Simulation summary

beta-Si3N4, O–Al complex (O_{i}–Al_{Si}), charge +1, spin 1, about C1 symmetry, nucleus: N with 2 Si at 1.73 to 1.75 Å and 1 Al at 1.83 Å, 3.0 Å from the atom with the most spin by r2SCAN on HSE06 geometries (remark: the sign means little, as η is near 1) => quadrupole coupling eQVzz/h of ¹⁴N 1.47 MHz